C6H4AgN5 (122) in P-1, #2, AgCN5H3-terminated, with C5H beneath / r2SCAN+rVV10 / specific surface energy: 0.2 J/m2
tetragonal AgAlSiSe<sub>4</sub> in I-4, Se on the Si site, in the growth that favours it most / r2SCAN+rVV10 with HSE06 band edges (remark: further charges may be stable) / midgap formation energy: 1.58 eV
CuMgInTe3 in Cm, (010) surface, ending in CuMgInTe3 over CuMgInTe3 / r2SCAN+rVV10 / displacement of surface copper atoms away from the middle of the slab: -0.63 Å / displacement of surface tellurium atoms away from the middle of the slab: 0.23 Å / displacement of surface indium atoms away from the middle of the slab: -0.54 Å / displacement of surface magnesium atoms away from the middle of the slab: -0.55 Å
zincblende BN, Au<sub>i</sub> diffusion, singly positive / hybrid DFT (HSE06) (remark: this method missed its lab check) / migration energy barrier for 3D percolation: 3.62 eV
tetragonal Bi<sub>2</sub>OS<sub>2</sub> in P4/nmm, missing O atom, in the growth that favours it most / r2SCAN+rVV10 with HSE06 band edges (remark: further charges may be stable) / midgap formation energy: -0.01 eV
petedunnite (CaZnSi<sub>2</sub>O<sub>6</sub>), Zn on the Ca site, in the growth that favours it most / r2SCAN with HSE06 band edges / E<sub>form</sub> at the VBM (q = 0): 0.44 eV / E<sub>form</sub> at the VBM (q = -1): 6.07 eV / E<sub>form</sub> at the VBM (q = -2): 11.87 eV
cubic Y<sub>2</sub>O<sub>3</sub>, H atom occupying an O lattice site, in the growth that favours it most / r2SCAN with HSE06 band edges / midgap formation energy: -1.16 eV
monoclinic HfZrO<sub>4</sub> in Pc, complex formed by a W atom occupying a Hf lattice site and a Ga atom occupying a Hf lattice site, an ordered alloy / DFT (r2SCAN) (remark: a level of Ga_Hf–W_Hf may be missing) / (2+/+) charge transition level above the VBM: -0.01 eV / (+/0) charge transition level above the VBM: 2.72 eV / (0/-) charge transition level above the VBM: 3.13 eV / (-/2-) charge transition level above the VBM: 4.08 eV